Simulation summary

- ZnMg3Sr2Ge4 [#115]: DFT-r2SCAN lightness in the CIE L*a*b* color space 70, a* 1, CIE 1976 b* coordinate -11, chroma C* 12